Within GGA-PBEsol, PrSeS in P21/c is found to have a mass density of 5.99 g cm⁻³.
Ca2NBr in #166 was studied in r²SCAN, where its mass density equals 3.55 g cm⁻³ and its E_coh equals 4.21 eV/atom.
VGa3 in #139 was studied in GGA-PBE, where its mass density equals 7.25 g cm⁻³, its energy relative to the most stable decomposition products equals 53 meV per atom, its E_coh equals 3.47 eV/atom and its total DOS at the Fermi energy equals 0.25 per eV per atom.
Pd2AgGa in #123 was studied in r²SCAN, where its mass density equals 10.66 g cm⁻³, its E_coh equals 3.93 eV/atom and its total DOS at the Fermi energy equals 0.284 per eV per atom.
Within r²SCAN+rVV10, NaMg3InTe5 in P3m1 is found to have a mass density of 4.42 g cm⁻³, an energy relative to the most stable decomposition products of 26 meV per atom and an E_coh of 3.06 eV/atom.
Within r²SCAN+U, CsCrO2 in C2/m is found to have a mass density of 3.93 g cm⁻³.
Fe3V3Mo2O18 in #11 was studied in r²SCAN, where its mass density equals 2.69 g cm⁻³, its energy relative to the most stable decomposition products equals 24 meV per atom and its E_coh equals 5.59 eV/atom.
KNiCl3 in #62 was studied in r²SCAN+U+rVV10, where its mass density equals 3.11 g cm⁻³ and its energy relative to the most stable decomposition products equals 32 meV per atom.